Cu12Ga3Ge (P4/mmm) | r2SCAN meta-GGA | formation energy: -0.06 eV per atom